Relaxed structures from a DFT study of these cases:
- N on O's site with added H near the interface of amorphous Al2O3 on amorphous InGaZnO4
- N on O's site near the interface of amorphous Al2O3 on amorphous InGaZnO4

They can include metastable forms and reference structures, such as a clean host or a free molecule. Learned potentials proposed many of the starting structures, and made any amorphous part.

A periodic cell (Al52Ga20HIn20NO157Zn20, charge +4), relaxed in r2SCAN:
271
Lattice="11 0 0 0 11 0 0 0 25.6374" pbc="T T T"
O 7.518 9.425 0.248
O 0.247 9.856 0.236
Ga 8.268 3.708 0.274
In 2.558 3.881 0.446
Zn 6.906 0.208 0.684
Zn 3.518 0.485 0.683
O 5.641 7.153 0.696
In 10.882 6.081 1.043
In 9.371 9.04 1.017
Ga 5.647 5.259 1.068
O 8.941 5.257 1.138
In 3.531 7.454 1.141
O 5.773 3.203 1.158
O 1.343 7.638 1.202
O 3.783 5.311 1.407
O 9.06 2.616 1.577
Zn 10.949 2.816 1.578
O 0.393 0.907 1.724
O 3.043 2.127 1.737
O 3.265 9.837 1.726
Zn 1.397 9.591 1.827
O 0.963 4.388 2.066
O 5.748 0.248 2.395
O 8.723 10.572 2.417
Ga 5.619 2.086 2.533
O 9.65 7.47 2.512
O 6.374 5.559 2.866
Zn 8.387 5.86 2.929
Ga 10.293 0.276 3.031
O 4.217 7.685 3.172
Zn 8.719 2.901 3.413
Ga 2.766 1.99 3.528
O 0.313 9.663 3.472
In 4.193 9.884 3.581
Ga 1.627 4.832 3.678
O 7.028 2.148 3.76
O 4.509 2.709 3.918
Zn 4.996 4.694 3.952
O 1.027 6.543 3.99
Ga 10.704 7.874 3.958
In 7.326 10.907 4.06
In 5.985 7.351 4.317
O 10.032 1.505 4.377
O 9.365 4.458 4.377
Zn 2.856 7.123 4.438
O 2.838 0.426 4.501
O 1.583 3.1 4.51
O 3.222 5.17 4.634
O 5.947 9.423 4.574
O 7.927 6.929 4.913
Zn 1.4 10.023 5.037
O 2.924 8.869 5.227
Ga 5.831 2.455 5.415
Zn 10.729 3.366 5.382
O 8.756 10.055 5.406
O 6.184 4.285 5.533
O 10.687 8.099 5.761
O 6.748 0.949 5.893
In 8.173 5.087 5.97
O 5.057 6.871 6.194
In 9.758 0.608 6.335
In 2.738 3.851 6.352
O 4.29 2.269 6.534
In 8.672 8.284 6.542
Zn 2.938 0.755 6.601
O 0.789 4.649 6.684
O 0.76 10.787 6.691
Zn 0.318 6.529 6.797
O 9.859 2.627 7.006
In 3.85 8.306 7.029
O 9.345 6.373 7.346
Zn 5.639 5.386 7.413
O 4.222 10.411 7.465
In 6.414 10.814 7.54
O 1.717 7.762 7.681
O 2.117 2.21 7.809
O 7 8.817 7.79
O 3.965 4.482 7.891
O 7.415 4.46 7.851
Ga 0.829 9.401 7.914
O 8.49 0.451 8.049
Ga 4.297 2.477 8.49
In 8.119 2.57 8.472
In 0.403 3.37 8.491
O 6.097 1.732 8.606
O 10.098 9.146 8.6
Zn 8.627 5.531 8.992
O 4.041 8.323 9.17
O 5.52 6.048 9.369
O 1.885 9.978 9.365
Ga 3.886 10.197 9.397
O 9.563 3.9 9.561
In 6.219 7.995 9.572
O 3.721 1.022 9.719
O 1.789 4.447 9.72
Ga 3.843 5.096 9.685
Zn 2.146 7.772 9.687
Zn 1.71 0.956 9.793
O 10.866 1.505 9.77
In 9.47 10.944 9.823
O 8.282 7.116 10.117
Ga 9.906 8.034 10.111
O 4.428 3.404 10.162
O 5.743 10.103 10.217
O 0.426 7.12 10.421
Zn 6.257 1.074 10.46
O 8.143 1.508 10.529
O 3.11 6.347 10.94
In 9.716 2.611 11.344
O 9.758 9.48 11.294
In 1.077 5.397 11.384
Ga 3.726 2.338 11.474
O 2.035 1.709 11.628
Zn 7.663 6.55 11.93
Ga 4.165 7.482 11.947
O 3.489 9.268 11.877
O 5.162 1.213 12.135
O 5.991 7.703 12.056
Zn 5.161 10.244 12.242
O 10.742 4.103 12.316
O 8.331 4.808 12.322
H 9.327 4.818 12.265
O 10.216 1.177 12.825
O 3.943 3.764 12.833
N 5.438 3.746 12.891
Ga 1.06 1.261 13.094
Ga 9.892 9.066 13.107
O 8.413 7.89 13.195
O 0.625 8.247 13.378
Ga 2.335 9.128 13.354
Ga 5.916 2.077 13.636
O 1.194 5.545 13.649
O 3.378 7.225 13.563
O 5.978 4.793 13.67
Zn 3.261 5.255 13.738
O 7.696 2.429 13.843
Ga 6.751 8.338 13.833
O 6.242 10.118 13.916
O 1.65 10.765 13.914
Al 7.934 4.238 13.999
Al 0.198 4.088 14.14
O 1.179 2.647 14.236
O 9.587 10.026 14.614
Al 0.75 6.992 14.66
In 9.266 1.165 14.771
O 9.546 3.922 14.787
O 7.641 5.691 15.004
O 3.188 9.211 15.057
O 5.253 1.425 15.249
O 5.754 7.55 15.209
Al 5.868 5.613 15.52
O 4.081 5.722 15.509
O 10.255 7.244 15.539
Al 3.706 7.53 15.47
Al 6.153 10.901 15.565
Al 2.063 10.437 15.71
O 1.998 6.839 15.839
O 3.083 3.465 15.864
O 0.706 4.333 16.043
O 7.765 0.376 16.117
Al 1.437 2.554 16.059
Al 8.713 6.534 16.122
Al 9.894 9.008 16.079
O 2.3 1.046 16.274
O 10.576 1.937 16.319
Al 2.455 5.091 16.263
O 8.22 8.283 16.328
O 0.562 9.646 16.34
Al 4.598 2.74 16.368
O 5.867 4.019 16.456
Al 9.834 3.589 16.672
O 5.554 9.715 16.709
Al 6.536 8.162 16.924
O 8.114 2.829 17.204
O 8.988 5.148 17.195
O 6.702 6.327 17.306
O 3.992 7.691 17.353
Al 7.276 4.375 17.527
O 2.785 10.176 17.617
Al 7.887 1.162 17.724
O 4.344 1.962 17.901
Al 4.261 9.342 17.873
O 1.543 2.596 18.043
O 2.526 5.23 17.988
Al 2.662 1.086 18.135
Al 1.02 9.581 18.068
Al 2.763 6.911 18.42
O 10.337 3.495 18.491
O 10.19 9.091 18.465
O 6.494 0.511 18.611
O 1.393 7.969 18.605
O 9.347 0.788 18.664
Al 10.907 1.784 18.683
Al 1.145 4.301 18.725
O 6.713 8.471 18.688
O 0.915 0.205 18.806
O 0.108 5.746 18.892
Al 7.187 6.751 19.135
Al 9.438 5.046 19.194
O 7.438 4.735 19.272
O 8.931 6.843 19.296
Al 10.691 7.438 19.273
Al 5.152 1.515 19.456
O 4.559 9.353 19.65
Al 9.477 10.282 19.604
O 3.378 0.898 19.849
Al 6.391 9.95 19.794
O 3.461 6.746 20.019
O 0.451 1.888 20.446
O 1.863 4.222 20.398
O 5.951 6.381 20.362
O 5.997 2.799 20.451
O 8.006 10.156 20.489
Al 0.978 0.169 20.714
Al 6.153 4.613 20.782
Al 4.849 7.753 20.795
O 5.595 0.352 20.87
O 9.743 4.709 20.918
O 2.096 9.761 20.852
Al 3.778 10.498 20.94
O 0.102 7.475 21.001
O 10.452 10.329 21.038
Al 2.942 5.459 21.107
Al 1.279 2.963 21.506
O 6.204 8.78 21.467
O 4.377 4.555 21.654
Al 6.598 1.656 21.813
Al 0.031 5.775 21.802
Al 1.673 8.156 21.774
O 3.602 8.217 22.056
Al 7.601 9.611 22.128
O 8.265 2.317 22.248
O 1.794 6.257 22.185
O 7.183 4.825 22.302
Al 8.877 4.166 22.38
O 0.979 0.449 22.532
O 2.67 2.429 22.522
O 0.355 3.92 22.621
Al 10.601 10.204 22.844
O 3.878 10.93 22.751
Al 4.133 3.334 22.908
O 7.004 0.089 23.029
O 9.06 9.051 22.98
O 5.599 2.363 23.133
O 9.759 5.906 23.084
Al 2.459 0.811 23.307
O 0.773 8.841 23.277
Al 6.567 5.725 23.706
O 5.013 6.419 23.663
Al 9.246 7.43 23.739
Al 4.112 7.88 23.682
Al 5.349 10.803 23.747
Al 8.659 1.654 23.863
O 9.983 0.489 24.189
O 9.291 3.497 24.231
O 7.561 7.131 24.218
Al 0.075 3.873 24.314
O 5.325 9.104 24.276
O 4.043 3.441 24.684
O 2.807 8.021 24.842
O 2.138 0.466 24.969
Al 5.693 2.605 25.013
Al 1.025 8.359 25.005
O 6.675 4.581 25.109
O 7.47 1.915 25.19
O 0.979 5.106 25.163
O 10.248 7.622 25.21
Al 6.505 8.168 25.21
O 5.171 0.774 25.255
O 0.613 2.53 25.331
Al 0.423 0.686 25.47

A periodic cell (Al52Ga20HIn20NO157Zn20, charge +5, net moment 1 μB), relaxed in r2SCAN:
271
Lattice="11 0 0 0 11 0 0 0 25.6374" pbc="T T T"
Ga 8.217 3.759 0.082
O 0.266 9.897 0.245
O 7.546 9.446 0.303
O 5.562 7.14 0.379
In 2.589 3.959 0.459
Zn 6.802 0.159 0.715
Zn 3.506 0.538 0.678
Ga 5.667 5.314 1.026
O 5.849 3.276 1.137
O 8.948 5.228 1.121
In 3.557 7.524 1.096
O 1.399 7.717 1.129
In 9.414 9.091 1.062
In 10.979 6.144 1.188
O 3.825 5.38 1.364
O 3.055 2.217 1.637
Zn 0.081 2.904 1.599
O 9.126 3.027 1.591
O 3.325 9.83 1.629
O 0.292 0.991 1.698
Zn 1.452 9.636 1.828
O 0.912 4.501 2.212
O 5.769 0.31 2.396
Ga 5.792 2.159 2.533
O 9.641 7.509 2.533
O 8.773 10.612 2.472
O 6.398 5.656 2.791
Zn 8.415 5.856 2.988
Ga 10.353 0.296 3.09
O 4.347 7.744 3.08
Ga 2.86 2.059 3.44
Zn 8.88 2.923 3.536
O 0.38 9.734 3.488
In 4.265 9.929 3.513
O 7.2 2.12 3.715
O 1.066 6.759 3.72
O 4.612 2.746 3.863
Zn 4.972 4.778 3.879
Ga 1.342 4.918 3.981
Ga 10.717 7.982 3.983
In 7.367 10.96 4.102
O 2.918 0.422 4.233
O 9.377 4.604 4.246
Zn 2.891 7.166 4.246
In 6.055 7.397 4.305
O 1.673 3.055 4.383
O 10.107 1.496 4.464
O 3.22 5.245 4.584
O 5.996 9.466 4.571
O 7.944 6.941 5.003
Zn 1.587 10.201 5
O 2.963 8.869 5.131
Ga 5.734 2.513 5.445
O 6.187 4.314 5.452
O 8.698 10.085 5.525
Zn 0.136 2.97 5.636
O 10.654 8.169 5.79
O 6.687 1.044 5.904
O 0.841 4.926 5.907
In 8.309 5.025 5.947
O 5.12 6.884 6.149
In 2.782 4.051 6.34
In 9.783 0.562 6.447
O 4.175 2.37 6.581
In 8.664 8.257 6.62
Zn 0.284 6.555 6.723
O 0.853 10.775 6.721
In 3.878 8.309 6.918
Zn 2.729 0.92 7.022
O 9.743 2.638 7.017
O 1.518 2.525 7.149
Zn 5.713 5.397 7.253
O 4.253 10.401 7.332
O 9.387 6.321 7.39
In 6.407 10.796 7.478
O 1.758 7.681 7.598
O 7.403 4.41 7.75
Ga 0.832 9.293 7.843
O 7.06 8.854 7.915
O 4.034 4.55 8.005
O 8.438 0.423 8.104
In 8.046 2.53 8.45
Ga 4.41 2.587 8.501
O 6.058 1.72 8.639
O 10.141 9.089 8.606
In 0.223 3.048 8.73
Zn 8.492 5.515 8.998
O 4.183 8.299 9.034
O 3.278 1.122 9.079
Ga 3.894 10.224 9.215
O 1.968 9.755 9.335
O 5.949 6.033 9.36
O 9.392 3.81 9.592
Zn 2.278 7.652 9.567
O 10.887 1.197 9.651
In 6.26 8.074 9.693
Ga 4.394 5.179 9.783
O 1.72 3.912 9.893
In 9.332 10.903 9.928
Zn 1.587 0.501 10.074
Ga 10.053 7.955 10.106
O 8.404 7.093 10.187
O 5.514 10.27 10.243
O 4.467 3.366 10.268
O 0.559 6.981 10.371
Zn 6.106 1.22 10.556
O 8.036 1.477 10.585
O 3.286 6.344 10.738
Ga 2.844 2.937 11.113
O 9.828 9.411 11.302
In 1.169 5.311 11.465
In 9.206 2.861 11.574
O 2.134 1.349 11.699
O 3.384 9.226 11.942
Zn 7.96 6.413 11.972
Ga 4.118 7.47 11.974
O 5.951 7.758 11.986
O 10.988 3.648 12.097
O 5.158 1.332 12.223
Zn 4.927 10.411 12.28
O 2.705 4.183 12.426
O 8.307 4.625 12.418
O 5.638 4.822 12.379
O 10.042 1.23 12.88
Ga 0.896 1.302 13.06
Ga 9.82 9.027 13.115
O 8.342 7.851 13.241
Ga 2.155 9.149 13.308
N 5.439 4.163 13.406
O 0.53 8.221 13.432
Ga 5.854 2.19 13.626
O 0.644 5.585 13.607
O 3.403 7.018 13.559
Ga 6.631 8.345 13.739
Al 0.121 3.957 13.827
Zn 3.527 5.022 13.822
O 7.633 2.455 13.932
O 6.128 10.124 13.902
O 1.42 10.743 13.909
Al 8.108 4.178 14.091
O 1.13 2.63 14.315
O 9.533 9.985 14.622
Al 0.596 6.919 14.682
In 9.255 1.109 14.845
O 9.664 3.839 14.843
O 7.47 5.551 15.008
O 3.039 9.145 14.998
H 3.017 1.288 15.132
O 5.726 7.581 15.232
O 5.221 1.53 15.273
Al 3.64 7.483 15.399
Al 6.103 10.943 15.512
O 4.13 5.688 15.594
O 10.163 7.207 15.643
O 1.958 6.726 15.739
Al 1.921 10.349 15.671
O 2.452 1.038 15.875
O 3.101 3.449 15.902
Al 5.867 5.716 15.882
O 7.72 0.32 16.119
Al 1.412 2.549 16.116
Al 9.822 8.966 16.067
Al 8.579 6.509 16.176
Al 2.449 5.088 16.329
O 8.164 8.301 16.343
O 10.635 1.847 16.392
O 0.463 9.65 16.41
Al 4.6 2.752 16.528
O 0.758 4.262 16.466
Al 9.935 3.561 16.709
O 5.848 4.031 16.685
O 5.475 9.801 16.679
Al 6.487 8.291 16.914
O 8.182 2.693 17.162
O 8.938 5.063 17.162
O 6.739 6.418 17.323
O 3.948 7.753 17.323
O 2.691 10.308 17.544
Al 7.37 4.165 17.607
Al 7.879 1.06 17.745
Al 4.18 9.432 17.831
O 4.272 1.862 17.996
O 1.582 2.425 18.034
O 2.624 5.263 18.05
Al 0.975 9.546 18.135
Al 2.651 1.027 18.439
O 10.34 3.437 18.541
Al 2.884 6.934 18.532
Al 1.136 4.299 18.593
O 1.454 7.94 18.626
O 10.212 9.037 18.568
O 6.481 0.508 18.65
O 9.341 0.706 18.678
Al 10.878 1.727 18.715
O 6.702 8.518 18.675
O 0.897 0.164 18.895
O 0.089 5.715 18.864
Al 7.202 6.838 19.118
Al 9.442 5.002 19.249
O 7.515 4.603 19.294
O 8.929 6.799 19.28
Al 10.704 7.388 19.277
O 4.522 9.545 19.548
Al 5.138 1.414 19.556
Al 9.456 10.226 19.657
Al 6.325 9.913 19.828
O 3.368 0.846 20.063
O 3.589 6.724 20.134
O 1.851 4.194 20.329
O 6.063 6.307 20.349
O 5.986 2.776 20.436
O 0.424 1.873 20.485
O 7.974 10.089 20.488
Al 6.227 4.555 20.735
Al 0.908 0.158 20.794
O 1.946 9.7 20.82
O 5.701 0.339 20.976
O 9.763 4.682 20.966
O 0.076 7.432 21.003
Al 3.67 10.244 21.034
Al 2.94 5.388 21.083
O 10.37 10.358 21.117
Al 4.989 7.441 21.232
Al 1.264 2.988 21.491
O 6.208 8.753 21.47
O 4.387 4.497 21.649
Al 6.639 1.688 21.759
Al 0.051 5.76 21.834
Al 1.611 8.136 21.77
O 3.604 8.47 21.997
Al 7.613 9.593 22.135
O 1.846 6.282 22.152
O 8.266 2.315 22.255
O 7.182 4.797 22.288
Al 8.875 4.151 22.419
O 2.637 2.42 22.518
O 0.961 0.398 22.587
O 0.453 4.002 22.646
O 3.847 10.939 22.784
Al 4.129 3.262 22.876
Al 10.573 10.181 22.901
O 5.109 6.725 23.036
O 9.049 9.044 23.019
O 7.159 0.119 23.114
O 5.569 2.216 23.128
O 9.794 5.948 23.098
Al 2.434 0.825 23.325
O 0.729 8.793 23.29
Al 6.535 5.82 23.584
Al 4.139 8.124 23.634
Al 5.378 10.997 23.684
Al 8.493 1.403 23.789
Al 9.28 7.441 23.78
O 9.94 0.454 24.206
O 9.301 3.632 24.185
O 7.556 7.167 24.172
O 5.409 9.253 24.222
Al 0.076 3.948 24.331
O 4.073 3.495 24.638
O 2.844 8.059 24.77
O 2.114 0.519 24.989
Al 5.68 2.645 25.024
O 6.599 4.667 24.994
Al 1.039 8.375 25.017
Al 6.559 8.268 25.149
O 7.492 1.983 25.181
O 0.995 5.143 25.237
O 5.19 0.831 25.277
O 0.558 2.567 25.313
O 10.235 7.628 25.28
Al 0.389 0.735 25.465

A periodic cell (Al52Ga20HIn20NO157Zn20, charge +6), relaxed in r2SCAN:
271
Lattice="11 0 0 0 11 0 0 0 25.6374" pbc="T T T"
Ga 8.313 3.673 0.284
O 7.541 9.453 0.28
O 0.284 9.907 0.279
In 2.617 3.9 0.535
Zn 6.899 0.238 0.642
O 5.647 7.16 0.625
Zn 3.564 0.44 0.665
Ga 5.743 5.284 1.036
In 9.409 9.06 0.986
O 9.046 5.226 1.072
In 10.976 6.117 1.127
In 3.582 7.473 1.141
O 5.9 3.209 1.203
O 1.415 7.683 1.184
O 3.9 5.29 1.528
O 9.061 2.591 1.644
Zn 10.942 2.93 1.657
O 3.266 9.846 1.747
O 0.479 1.008 1.788
O 3.271 2.11 1.791
Zn 1.405 9.585 1.876
O 5.726 0.244 2.34
O 0.955 4.463 2.25
Ga 5.432 2.076 2.515
O 9.616 7.508 2.496
O 8.794 10.546 2.469
O 6.438 5.652 2.824
Zn 8.419 5.831 2.812
Ga 10.332 0.367 3.028
O 4.285 7.744 3.172
Zn 8.533 2.87 3.431
Ga 2.743 2.043 3.55
O 0.311 9.757 3.502
In 4.174 9.934 3.6
Zn 4.805 4.826 3.675
O 6.885 2.012 3.845
O 0.996 6.788 3.853
In 7.329 10.9 3.926
O 4.476 2.805 3.982
Ga 1.354 4.952 3.998
Ga 10.615 8.001 3.963
O 9.23 4.463 4.294
In 6.043 7.438 4.295
O 9.91 1.48 4.432
Zn 2.834 7.2 4.352
O 1.559 3.027 4.527
O 2.882 0.484 4.558
O 3.152 5.266 4.615
O 5.918 9.57 4.645
O 7.976 7.136 4.955
Zn 1.397 10.096 5.076
O 2.906 8.914 5.229
Zn 10.649 3.298 5.261
Ga 5.846 2.688 5.413
O 6.111 4.524 5.371
O 10.578 8.329 5.768
O 8.284 10.296 5.787
In 8.144 5.243 5.882
O 0.752 4.928 5.952
O 5.207 7.079 6.2
In 2.672 3.986 6.343
In 9.692 0.683 6.449
O 7.068 1.722 6.394
Zn 2.943 0.899 6.563
O 4.345 2.52 6.676
Zn 0.309 6.66 6.677
In 8.625 8.357 6.666
O 0.701 10.873 6.718
O 9.879 2.732 6.975
In 3.834 8.332 7.018
Zn 5.481 5.389 7.129
O 9.404 6.415 7.31
O 4.314 10.51 7.424
In 6.584 10.903 7.362
O 2.035 2.395 7.661
O 3.646 5.233 7.75
O 1.674 7.809 7.651
O 7.271 4.709 7.757
Ga 0.758 9.436 7.88
O 7.036 8.935 7.973
In 7.855 2.705 8.203
O 8.515 0.621 8.297
Ga 4.285 2.293 8.556
In 0.229 3.109 8.57
O 10.06 9.245 8.627
O 6.04 1.704 8.833
Zn 8.694 5.573 8.904
O 4.149 8.293 9.153
O 1.927 9.884 9.319
Ga 3.961 10.199 9.32
O 9.309 3.804 9.474
O 1.273 4.637 9.547
Ga 3.091 5 9.455
O 3.558 0.978 9.693
Zn 2.112 7.838 9.667
O 5.72 5.993 9.757
In 6.303 8.178 9.769
O 10.871 1.497 9.928
Zn 1.589 0.658 10.041
O 3.915 3.456 9.999
In 9.351 0.088 10.106
O 8.316 7.153 10.096
Ga 9.891 8.137 10.108
O 5.639 10.152 10.37
O 6.43 4.113 10.487
O 0.396 7.236 10.493
Zn 6.317 1.024 10.602
N 6.391 5.302 10.647
O 2.967 6.299 10.836
O 8.077 1.43 11.143
Ga 3.588 2.315 11.436
In 9.508 2.916 11.432
O 9.726 9.492 11.394
In 0.858 5.499 11.469
O 2.067 1.401 11.754
Zn 7.864 6.367 11.892
Ga 4.039 7.439 11.889
O 3.321 9.201 11.906
O 5.867 7.755 12.006
O 5.037 1.256 12.142
O 0.175 3.736 12.252
Zn 4.96 10.264 12.308
O 8.602 4.685 12.379
H 7.42 2.279 12.805
O 4.064 3.508 12.916
O 10.094 1.256 13.003
Ga 0.946 1.231 13.149
O 8.313 7.786 13.193
Ga 9.822 8.925 13.171
O 0.566 8.12 13.408
Ga 2.175 9.126 13.363
O 3.428 7.002 13.527
O 7.101 2.758 13.606
Ga 5.255 2.316 13.654
Zn 3.369 5.067 13.696
O 1.131 5.47 13.679
Ga 6.618 8.299 13.733
O 6.145 10.094 13.889
Al 8.152 4.218 13.976
O 1.493 10.709 14.011
Al 0.273 3.933 14.108
O 1.27 2.53 14.344
Al 0.723 6.876 14.707
O 9.622 9.841 14.715
O 9.594 3.646 14.784
O 7.446 5.521 14.917
In 9.505 0.912 14.978
O 3.155 9.123 14.987
O 5.761 7.556 15.239
O 5.208 1.497 15.288
Al 3.721 7.456 15.409
O 4.157 5.633 15.489
Al 6.127 10.931 15.494
O 10.221 7.088 15.579
O 2.035 6.758 15.822
Al 2.086 10.36 15.759
O 3.124 3.427 15.915
Al 5.87 5.693 15.874
O 7.754 0.364 16.063
Al 1.512 2.479 16.141
O 0.71 4.25 16.072
Al 8.601 6.454 16.108
Al 9.958 8.845 16.203
O 2.373 0.967 16.334
Al 2.457 5.042 16.279
O 8.252 8.226 16.344
O 0.609 9.536 16.392
O 10.681 1.832 16.475
Al 4.606 2.735 16.525
O 5.874 4.013 16.637
Al 9.912 3.517 16.7
O 5.561 9.755 16.691
Al 6.586 8.251 16.916
O 8.942 5.027 17.092
O 8.174 2.681 17.203
O 6.779 6.378 17.293
O 4.039 7.636 17.333
Al 7.37 4.168 17.608
O 2.818 10.084 17.643
Al 7.895 1.04 17.746
Al 4.314 9.29 17.891
O 4.354 1.909 18.003
O 2.57 5.187 18.002
O 1.597 2.558 18.086
Al 1.081 9.51 18.124
Al 2.686 1.007 18.207
Al 2.832 6.863 18.447
O 10.342 3.442 18.517
O 10.225 9.011 18.465
O 6.502 0.449 18.643
O 9.375 0.683 18.649
O 1.435 7.884 18.628
Al 10.925 1.725 18.669
O 6.759 8.476 18.683
O 0.953 0.16 18.812
Al 1.193 4.252 18.764
O 0.126 5.675 18.873
Al 7.241 6.749 19.128
O 7.514 4.671 19.289
Al 9.479 4.981 19.264
O 8.975 6.779 19.278
Al 10.74 7.359 19.286
Al 5.164 1.445 19.542
Al 9.517 10.208 19.627
O 4.604 9.296 19.667
Al 6.423 9.916 19.843
O 3.391 0.797 19.919
O 3.523 6.706 20.049
O 6.006 6.338 20.329
O 0.485 1.871 20.444
O 1.89 4.213 20.437
O 6.035 2.762 20.471
O 8.049 10.115 20.512
Al 1.016 0.153 20.723
Al 6.188 4.578 20.807
Al 4.914 7.705 20.821
O 2.073 9.696 20.83
O 5.645 0.306 20.925
O 9.808 4.674 20.975
O 0.129 7.412 21.017
Al 3.771 10.359 21.003
Al 2.988 5.434 21.145
O 10.491 10.308 21.054
Al 1.306 2.935 21.536
O 6.274 8.729 21.48
O 4.427 4.529 21.674
Al 6.649 1.639 21.841
Al 1.684 8.135 21.787
Al 0.1 5.736 21.862
O 3.66 8.301 22.031
O 1.867 6.272 22.221
Al 7.651 9.592 22.16
O 8.307 2.317 22.265
O 7.23 4.825 22.309
Al 8.911 4.151 22.424
O 1.027 0.446 22.529
O 2.714 2.428 22.548
O 0.455 3.936 22.679
O 3.893 10.913 22.778
Al 4.169 3.33 22.949
Al 10.647 10.209 22.866
O 9.113 9.05 23.018
O 7.067 0.088 23.05
O 9.826 5.885 23.142
O 5.632 2.35 23.157
Al 2.494 0.819 23.323
O 0.816 8.844 23.292
O 5.07 6.468 23.558
Al 6.611 5.751 23.693
Al 4.167 7.928 23.664
Al 5.39 10.84 23.734
Al 9.312 7.423 23.772
Al 8.716 1.651 23.87
O 10.047 0.509 24.214
O 9.352 3.483 24.244
O 7.615 7.142 24.236
O 5.385 9.139 24.263
Al 0.131 3.922 24.37
O 4.093 3.476 24.73
O 2.872 8.049 24.836
O 2.163 0.519 24.992
Al 5.745 2.635 25.033
Al 1.085 8.388 25.022
O 6.71 4.588 25.093
O 5.201 0.8 25.25
O 7.519 1.924 25.191
O 10.316 7.639 25.236
Al 6.554 8.202 25.198
O 1.073 5.122 25.251
O 0.644 2.587 25.421
Al 0.465 0.744 25.523
